DFT results

Q: What does r2SCAN+rVV10 give for the reaction Ti-O + H2O → Ti-OH + H-O of one molecule with one Ti-O bond in amorphous SrTiO3 (at one 1.76 Å bond picked for a low transition state, with the attacked Ti bonded to 5 O, and the leaving O to 1 Ti and 2 Sr at angles of 96° and 141° to the bond) (remark: barely checked against measurements; a learned potential made the glass; other bonds change too; probably about 0.2 eV too low, to judge by coupled cluster on molecules; the search is unsure in glasses with a metal; the attacked bond doesn't fully break)?
A: The E_TS (vs. free gas + empty glass) is -0.50 eV.

Task: estimate the r2SCAN + T-matrix and Boltzmann transport result for a Sb-on-Al substitution in AlN (defects of charge -2 at 1×10²⁰ cm⁻³, 300 K, single-mode relaxation time approximation, no scattering by free electrons or holes) (remark: this method missed its lab check on dopants that give free carriers; the defect's scattering is probably a little low).
Answer: frequency below which phonons carry 50% of the heat 5.8 THz and phonon mean free path (MFP) at which cumulative κ reaches 50% of the total 40 nm

Task: estimate the rev-vdW-DF2 result for B in place of one Ti atom 2.2 Å below the TiN(100) surface (optimized geometry has B off its nominal site) (remark: this method missed its lab check on pure metals; run without spin, though it may be magnetic; reference state: run without spin, though it may be magnetic).
Answer: E_segr from a like site at 4.2 Å depth to this site (negative if exothermic) 0.09 eV

Q: What does PBE0-D3(BJ)//ωB97X-D3(BJ) give for the gas-phase dissociative electron attachment e⁻ + HfCl(OMe)2 → HfCl(OMe)⁻ + OCH3 (remark: not checked against measurements)?
A: The 0 K thermochemical limit for the reaction is 4.25 eV.

Q: What does rev-vdW-DF2 give for the band of the Si-N stretch of NH2 bonded to Si (mixed with the motion of the slab's own bonds; one mode per cell) at the reacting site before the step N-H* + SiMe3(NMe2) → N-SiMe3* + HNMe2 on α-cristobalite SiO2(101) slab bearing 4.9 NH2 per square nanometer of surface (in-plane cell area of 1.6 nm²) (remark: one of several forms of this termination)?
A: The average interatomic distance in the bonds that stretch is 1.719 Å.

Q: What does r2SCAN ΔSCF on r2SCAN+rVV10 geometries give for a surface O atom (bonded to H and 2 Hf, and to Si of the adsorbate; 1.8 Å below the adsorbate-free surface's top heavy atom) beside intact adsorbed Si(OEt)4 on amorphous HfO2 bearing 6.7 OH groups per square nanometer (surface coverage 0.84 nm⁻²) (remark: its lab check passed, but had no case like this; one small patch, and a learned potential made the glass; a bond of the surface opens)?
A: The E_B(O 1s) (adsorbate-free surface E_vac = 0, calibrated to one experimental line) is 537.27 eV, the oxygen 1s core-electron binding energy shift (ΔCEBE) from the same level in the substrate is 2.92 eV, the initial-state contribution to the substrate-referenced oxygen 1s binding-energy shift is 1.84 eV and the screening component of the substrate-referenced oxygen 1s binding-energy shift is 1.08 eV.

Task: estimate the DLPNO-CCSD(T)/CBS//B3LYP-D4 plus ωB97M-V/SMD solvation result for hydrolytic cleavage of the silicon–tin bond of the SiGeSn model compound SiF3-SnH3 by H2O in an aqueous medium (associative mechanism, in pure water, 3 extra water molecules treated explicitly) (remark: this method missed its lab check).
Answer: ΔG_TS4 relative to the sum of the isolated reactants (H transfer, T = 25 °C) 41.1 kJ/mol and free energy of the product complex with respect to the isolated reactants at 25 °C -55.8 kJ/mol

Task: estimate the PBE0-D3(BJ)//ωB97X-D3(BJ) result for the InCl3 + AsH3 dissociation channel of the isolated InCl3(AsH3) molecule (remark: not checked against measurements).
Answer: bond dissociation energy at 0 K 0.62 eV

Task: estimate the optB88-vdW//rev-vdW-DF2 result for HCO(a) → CO(a) + H(a) on the Ir(211) facet (remark: not checked against measurements).
Answer: reaction energy with each species adsorbed separately -1.09 eV

Task: estimate the DFT-PBEsol result for polar orthorhombic (space group No. 29) ZrO2 co-substituted with Y (6.25% of cation sites) and Ge (3.12% of cation sites) plus compensating O-site vacancies (1.56% of O sites) (zero stress, one Zr29Y2GeO63 SQS supercell, best unconstrained minimum-energy path found for switching 32 f.u.) (remark: not checked against measurements).
Answer: polarization reversal barrier 26.0 meV per formula unit

Q: What does r2SCAN+rVV10 on rescaled r2SCAN geometries give for F trapped at a vacancy of O in IrO2 in P42/mnm (remark: not checked against measurements)?
A: The base-10 logarithm of the number of vacancies per host atom needed to bind half of the fluorine atoms at 100 °C is -71.6, the base-10 logarithm of the number of vacancies per host atom needed to bind half of the fluorine atoms at 400 °C is -39.7 and the base-10 logarithm of the number of vacancies per host atom needed to bind half of the fluorine atoms at 800 °C is -24.9.

Q: What does ωB97X-D3(BJ) give for gaseous GeH2Cl2 (name: dichlorogermane)?
A: The net Hirshfeld charge on the Ge atom is 0.38 e, the Hirshfeld charge q(H) per atom is -0.03 e and the Hirshfeld charge q(Cl) per atom is -0.16 e.

Task: estimate the PBEsol + non-self-consistent spin-orbit coupling on rescaled r2SCAN geometries result for a free-standing 1.15 nm thick (100) film of ZrN in Fm-3m (5 atomic layers, 300 K, current along [001]) (remark: not checked against measurements).
Answer: ballistic conductance per unit width at E − E_F = -0.2 eV 13.7 G₀/nm, ballistic conductance per unit width at E − E_F = -0.1 eV 14.1 G₀/nm, ballistic conductance per unit width at E − E_F = +0.1 eV 14.3 G₀/nm and ballistic conductance per unit width at E − E_F = +0.2 eV 14.3 G₀/nm

Task: estimate the RPBE//rev-vdW-DF2 result for CH3CCCCH2 adsorbate on Ru/Si-terminated RuSi(110) in the CsCl structure (remark: the same calculation in rev-vdW-DF2 missed its lab check).
Answer: ΔE_form (ref. CH4(g) and H2(g)) 7.92 eV

Q: What does r2SCAN+rVV10 give for a surface Ni atom (bonded to 6 Al and 4 Ni, and to Si of the adsorbate; 0.1 Å below the adsorbate-free surface's top heavy atom) beside reacted SiMe2Cl2 (split into C2H6ClSi (on Al and Ni) and Cl (on Al and Ni)) on clean (110) surface of NiAl (surface coverage 1.08 nm⁻²) (remark: other products may be lower)?
A: The smallest bonded Ni–Al distance is 2.43 Å, the largest bonded Ni–Al distance is 2.50 Å, the shortest Ni–Ni bond length is 2.84 Å, the longest Ni–Ni bond is 2.94 Å and the nickel–silicon bond distance to the adsorbate is 2.24 Å.

Q: What does DFT-r2SCAN give for an In atom (neighbours O at 2.04, 2.08, 2.14, 2.15 and 2.31 Å; nearest metal Ga at 2.97 Å; 2.53 Å from the defect) at an O vacancy holding two H (charge +1; as two H on metals; the missing O was bonded to 2 In, 1 Ga and 1 Zn; nearest metals Ga at 2.1 Å, In at 2.2 Å, Zn at 2.3 Å, In at 2.5 Å and Zn at 3.2 Å) in amorphous InGaZnO4 (remark: a learned potential made the glass; the structure isn't a minimum in HSE06; this form is never the stable one in HSE06)?
A: The s-projected atomic spin population (PAW sphere) is -0.002 electrons, the p-electron spin moment of the atom within its PAW sphere is -0.002 electrons and the on-site d spin population (PAW sphere) is 0.000 electrons.

Task: estimate the DFT-r2SCAN result for oxygen vacancy (V_O) close to the interface between amorphous Al2O3 and amorphous InGaZn4O7 (site in the amorphous Al2O3 film, 0.2 Å off interface 1, bonds to 1 aluminum, 1 gallium and 2 zinc) (remark: one site in one model; one charge is only metastable; a nearby site is lower; a lower state of another sort isn't counted; not converged with the cell's size; a lower structure may be missing; the same calculation in HSE06 missed its lab check).
Answer: +2/+1 trap level above the valence band edge of amorphous InGaZn4O7 1.98 eV and +2/0 trap level above the valence band edge of amorphous InGaZn4O7 1.61 eV

Task: estimate the DFT-HSE06 result for a Ba-on-Si substitution in zinc-blende GeSi (remark: a further charge may be stable).
Answer: maximum stable charge state 0.00 e

Task: estimate the rev-vdW-DF2 result for Ag in place of one Rh atom 4.3 Å below the Rh(111) surface (remark: this method missed its lab check on pure metals).
Answer: Ag_Rh defect formation energy with chemical potentials from solid Ag and solid Rh 1.19 eV

Q: What does r2SCAN+rVV10 give for the reaction SiHCl3(g) → SiHCl2* + Cl* (dissociative adsorption) at neighbouring atoms of two dimers in one row (bare Si and bare Si) on otherwise hydrogen-terminated Si(001) 2x1 surface (A = 2.36 nm² per surface cell)?
A: The difference in zero-point energy between the transition state and the adsorbed state is -0.02 eV, the ZPE(TS) − ZPE(separated reactants) is -0.02 eV, the zero-point energy correction to the adsorption energy before reaction is 0.01 eV and the ΔZPE of reaction (separated reactants → product) is 0.03 eV.

Task: estimate the CCSD(T)//PBE0-D3(BJ) result for the gas-phase reaction ZrCl3(NEt2) → ZrCl2(NEt2) + Cl (remark: not checked against measurements).
Answer: bond dissociation enthalpy (BDE) at 298 K 484.2 kJ/mol

Task: estimate the DFT-r2SCAN result for a Zn atom (neighbours O at 1.96, 1.97 and 2.14 Å; H at 1.63 Å; nearest metal Zn at 2.90 Å; 1.63 Å from the defect) at interstitial H (charge -1; as H on metal; nearest metals Zn at 1.6 Å, Zn at 1.8 Å, In at 2.6 Å, In at 2.8 Å and Zn at 3.2 Å) in amorphous In-Zn oxide (In:Zn = 1:1) (remark: such values missed their lab check; a learned potential made the glass; usually not the lowest form at this charge; includes a lasting rearrangement of the glass).
Answer: C_Q (e²qQ/h) of ⁶⁷Zn 22.4 MHz and quadrupolar asymmetry 0.27

Task: estimate the unimolecular rate theory on ωB97M(2)//PBE0-D3(BJ) result for gaseous Zr(N(CH3)2)4 (10 Pa in 100 Pa of N2) (remark: the same calculation in ωB97M-V missed its lab check on main-group rates).
Answer: lg(k_upper / s⁻¹) at 100 °C, one-step unimolecular decomposition, sum over channels -11.5, lg(k_upper / s⁻¹) at 200 °C, one-step unimolecular decomposition, sum over channels -6.3, lg(k_upper / s⁻¹) at 300 °C, one-step unimolecular decomposition, sum over channels -2.5, lg(k_upper / s⁻¹) at 400 °C, one-step unimolecular decomposition, sum over channels 0.5 and minimum possible temperature for the overall single-step unimolecular decomposition rate to reach 0.01 s⁻¹ 315 °C

Q: What does B2GP-PLYP-D3(BJ)//ωB97X-D3(BJ) give for gaseous SiHFBrI (name: bromofluoroiodosilane)?
A: The first vertical ionization energy is 10.11 eV and the adiabatic ionization potential is 9.84 eV.

Q: What does RPBE give for a Sb monomer on Ru(0001) (remark: the same calculation in r2SCAN+rVV10 missed its lab check on barriers)?
A: The adatom migration barrier for hopping in the most favourable direction is 0.147 eV.

Task: estimate the DD-r2SCAN result for an As-on-N substitution in β-Si3N4 in P63/m (nitrogen site having 3 silicon neighbours, mean distance 1.74 Å, excess of spin-up over spin-down worth 0 μB at charge 0 and 1 μB at charge -1) (remark: one charge is never the lowest (negative U); from an extrapolated curve; such barriers missed their lab check, and real ones can be far lower).
Answer: classical barrier to electron trapping by the defect in charge state 0, from configuration-coordinate curves 0.05 eV, activation barrier for capture of an electron at charge 0, Marcus model 0.07 eV and non-radiative hole-capture barrier by Marcus theory, starting from charge state -1 2.00 eV

Q: What does ωB97M-V//ωB97X-D3(BJ) give for the gas-phase dissociative ionization e⁻ + TiCl3(StBu) → TiCl3⁺ + StBu + 2 e⁻ (remark: not checked against measurements)?
A: The 0 K thermochemical limit for the reaction is 11.68 eV.

Q: What does PBE0-D3(BJ) on r2SCAN+rVV10 geometries give for one CH4 molecule in PSG with a 1:8 P:Si atomic ratio (modeled as Si32P4O74) (lowest-energy site in one cell, centered 2.99 Å from the nearest atom of the pristine glass, shortest contact H–O 2.53 Å) (remark: not checked against measurements; the glass is a bond-switching model)?
A: The solution energy (relative to the free gas, negative if bound) is -0.28 eV.

Q: What does DFT-HSE06 give for interstitial H in zinc-blende ZnSe in F-43m (in its lowest form at each charge) (remark: not checked against measurements)?
A: The change in charged-state formation energy at E_F = VBM, q = -1, hydrostatic ΔV/V = -1.5% is 21 meV, the change in charged-state formation energy at E_F = VBM, q = -1, hydrostatic ΔV/V = +1.5% is -26 meV, the E_f(ε) − E_f(0) for charge state q = -1 with E_F at the VBM, biaxial strain ε = -2% in the (001) plane, most favorable orientation is -43 meV, the E_f(ε) − E_f(0) for charge state q = -1 with E_F at the VBM, biaxial strain ε = +2% in the (001) plane, most favorable orientation is -128 meV, the strain-induced shift in formation energy for the lowest-energy defect orientation, uniaxial stress along [110], -1% strain, q = -1, E_F = E_VBM is -55 meV and the strain-induced shift in formation energy for the lowest-energy defect orientation, uniaxial stress along [110], +1% strain, q = -1, E_F = E_VBM is -41 meV.

Task: estimate the TASK on r2SCAN geometries result for Si-doped GaAs (F-43m, 6.9×10²⁰ cm⁻³, 3.12% of Ga sites substituted) (periodically doped with neutral impurities, r2SCAN cell parameters from before doping, excluding SOC) (remark: not checked against measurements).
Answer: band velocity renormalization v/v_undoped at the Fermi surface (corrected for Brillouin-zone folding) 0.99, unfolded-band spectral weight at k_F 83 %, Si character of the band at the Fermi surface 6.3 % and fraction of the band on the replaced host atom prior to doping, at the Fermi surface 1.9 %

Task: estimate the rev-vdW-DF2 with HSE06 band edges result for a B-on-Ge substitution in hexagonal GeO2 (Δμ_i = 0 for all elements, relative to the elemental phases) (remark: not checked against measurements).
Answer: ΔH_f (E_F = E_VBM + E_g/2) -0.05 eV and energetically most favorable charge state, Fermi level halfway between VBM and CBM -1 e

Task: estimate the DFT-r2SCAN result for interstitial Al in zinc-blende GaAs in F-43m (in the lowest form on its migration path) (remark: this method missed its lab check).
Answer: trace of the relaxation volume tensor for q = +3, E_F at the VBM 26.2 Å3 and relaxation volume in charge state +3 with the Fermi level at the conduction band minimum 79.4 Å3